GGA-PBE gives PdNiGe₂ in Pmn2₁ (+2.4% uniaxial strain parallel to [010]) a density of states within about 0.2 eV of the Fermi level of 0.315 states/eV per atom.

GGA-PBEsol predicts that Co2Ni2PbGe in P3m1 (at 2.5 GPa) has a density of states within about 0.2 eV of the Fermi level of 0.897 states/eV per atom.

r²SCAN gives L12 LaPb₃ (under biaxial strain of -1% in the (001) plane) a density of states within about 0.2 eV of the Fermi level of 0.632 states/eV per atom, an energy relative to the unstrained cell of 0.586 meV/atom and a mean in-plane stress, positive in tension of -0.409 GPa.

GGA-PBEsol gives NaIrSi₃ in I4mm a density of states within about 0.2 eV of the Fermi level of 0.359 states/eV per atom, a Drude plasma energy (mean over directions) of 5.310 eV, a Drude plasma energy (in the basal plane) of 5.845 eV, a Drude plasma energy (along c) of 4.035 eV, a resistivity times mean free path, ρλ (mean over directions) of 12.51 10⁻¹⁶ Ω m² and a resistivity times mean free path, ρλ (in the basal plane) of 10.38 10⁻¹⁶ Ω m².

LDA predicts that TiVP₂ in Imm2 (under biaxial strain of +2.4% in the (010) plane) (remark: doubtful: the smearing may have much effect on the result) has a density of states within about 0.2 eV of the Fermi level of 0.979 states/eV per atom, a mean Fermi velocity of 1.751 10⁵ m/s and a largest spin moment on one atom of 0.000 μB.

LDA gives TaTiC₂ in P4/mmm (+0.8% uniaxial strain parallel to [100]) a density of states within about 0.2 eV of the Fermi level of 0.298 states/eV per atom and a mean Fermi velocity of 6.906 10⁵ m/s.

PBE+SOC predicts that Na (elemental sodium) in Im-3m has a density of states within about 0.2 eV of the Fermi level of 0.451 states/eV per atom and a mean Fermi velocity of 10.83 10⁵ m/s.

r²SCAN predicts that Co₂NiCu in Cm has a density of states within about 0.2 eV of the Fermi level of 0.809 states/eV per atom, a mean Fermi velocity of 3.063 10⁵ m/s, a spin polarisation near the Fermi level of -66.47 % and a largest spin moment on one atom of 1.877 μB.

GGA-PBEsol predicts that rock-salt hafnium mononitride in Fm-3m has a density of states within about 0.2 eV of the Fermi level of 0.312 states/eV per atom and a mean Fermi velocity of 10.74 10⁵ m/s.

LDA predicts that GaInY₂As₄ in P4/mmm has a density of states within about 0.2 eV of the Fermi level of 0.458 states/eV per atom.

GGA-PBEsol gives NiSi (nickel monosilicide) in Pmmn a density of states within about 0.2 eV of the Fermi level of 0.286 states/eV per atom and a mean Fermi velocity of 5.741 10⁵ m/s.

LAK predicts that Pd₃Ga in Pm-3m has a density of states within about 0.2 eV of the Fermi level of 0.791 states/eV per atom and a mean Fermi velocity of 3.533 10⁵ m/s.